Computed values

r2SCAN+U+rVV10 gives Br₆TcV (space group P3̄1m) a density of 4.64 g/cm³.